First-principles data

## fcc Ir symmetric tilt Σ5 (210)/[001] GB with Co solute, 0.83 nm² per solute atom
DFT (PBEsol) results
remark: the same calculation in r2SCAN missed its lab check
E_seg at the most favorable segregation site, relative to a substitutional site in bulk Ir (negative if bound): -0.21 eV